Calculated properties

When MnGe2Cr2O6 (space group Pnnm) is calculated with r²SCAN, the maximum local spin moment is 4.520 μB.